Q: What does HSE06 give for oxygen interstitial in a TiN(001)/amorphous SiO2/TiN(001) sandwich with 1.7 additional oxygen atoms per nm² (2.0 Å from the outermost atomic plane of the electrode at interface 1, 8.6×10¹³ cm⁻²) (remark: one site in one model; only its sign was checked against measurements)?
A: The shift in electron barrier height (positive if the EWF increases) is 0.40 eV.

Task: estimate the LAK result for N doping on the O site in an amorphous SiO2 capacitor stack with Pt(111) electrodes on both sides (1.3 Å from the outermost electrode layer at interface 1, site with 2 Pt + 1 Si nearest neighbours, areal density 9.9×10¹³ cm⁻²) (remark: one site in one model; run without spin; only its sign was checked against measurements).
Answer: shift in electron barrier height (positive if the EWF increases) -0.15 eV

Q: What does HSE06 give for V_O in TiN(001)/a-ZrO2/TiN(001) with 5.2 additional O/nm² (within the amorphous ZrO2 layer, d = 4.1 Å from the electrode's outermost plane, interface 1, 3 Zr neighbours, 8.6×10¹³ cm^-2) (remark: one site in one model; only metastable here; includes a wider rearrangement of the stack; only its sign was checked against measurements)?
A: The shift in electron barrier height (positive if the EWF increases) is -0.18 eV.

Q: What does r²SCAN give for Si_Hf in the TaN(001)/m-HfO2(001)/TaN(001) stack (2.5 Å from the outermost electrode layer at interface 1, site with 1 N + 6 O nearest neighbours, areal density 7.5×10¹³ cm⁻²) (remark: one site in one model; includes a wider rearrangement of the stack; only its sign was checked against measurements)?
A: The shift in electron barrier height (positive if the EWF increases) is 0.06 eV.

Q: What does r²SCAN give for Al on Ti's site in a stack of amorphous HfO2 between TiN(001) electrodes (electrode plane in contact with the oxide, interface 1, first shell of 5 N + 1 O, defect coverage 8.6×10¹³ cm⁻²) (remark: one site in one model; only its sign was checked against measurements)?
A: The shift in electron barrier height (positive if the EWF increases) is -0.03 eV.

Q: What does LAK give for a Mo vacancy in a stack of amorphous Al2O3 between Mo(110) electrodes with 6.2 more O per nm² (in the electrode's outer plane at interface 1, at a site bonded to 6 Mo + 3 O, 8.9×10¹³ per cm²) (remark: one site in one model; only its sign was checked against measurements)?
A: The shift in electron barrier height (positive if the EWF increases) is 0.22 eV.

Task: estimate the PBEsol result for interstitial N in a stack of orthorhombic Hf0.5Zr0.5O2 between W(001) electrodes with 6.0 more O per nm² (in the electrode's outer plane at interface 1, 7.5×10¹³ per cm²) (remark: one site in one model; only its sign was checked against measurements).
Answer: shift in electron barrier height (positive if the EWF increases) 0.01 eV

Task: estimate the r²SCAN result for substitutional niobium on the hafnium site in a monoclinic HfO2(010) capacitor with two Mo(110) electrodes and 5.6 extra oxygen atoms per square nanometer (in monoclinic HfO2, 3.2 Å from the outermost electrode layer at interface 1, site with 7 O nearest neighbours, areal density 9.4×10¹³ cm⁻²) (remark: one site in one model; only its sign was checked against measurements).
Answer: shift in electron barrier height (positive if the EWF increases) -0.15 eV

Task: estimate the PBEsol result for O interstitial in an Ru(0001)-electroded amorphous Al2O3 stack (within the electrode, d = 3.5 Å from interface 1, 10.5×10¹³ cm^-2) (remark: one site in one model; only its sign was checked against measurements).
Answer: shift in electron barrier height (positive if the EWF increases) -0.04 eV

Task: estimate the LAK result for interstitial H in a stack of monoclinic HfO2(010) between W(110) electrodes with 5.6 more O per nm² (within the electrode, d = 3.3 Å from interface 1, 9.4×10¹³ cm^-2) (remark: one site in one model; only its sign was checked against measurements).
Answer: shift in electron barrier height (positive if the EWF increases) 0.00 eV

Task: estimate the LAK result for O_C in the TaC(001)/m-HfO2(001)/TaC(001) stack (electrode side of interface 1, 4.4 Å from the interface, 6 Ta neighbours, 7.5×10¹³ /cm²) (remark: one site in one model; only its sign was checked against measurements).
Answer: shift in electron barrier height (positive if the EWF increases) 0.00 eV

Task: estimate the LAK result for N on O's site in a stack of amorphous Al2O3 between TiN(001) electrodes with 5.2 more O per nm² (1.9 Å from the electrode's outer plane at interface 1, at a site bonded to 2 Al + 1 Ti, 8.6×10¹³ per cm²) (remark: one site in one model; only its sign was checked against measurements).
Answer: shift in electron barrier height (positive if the EWF increases) 0.04 eV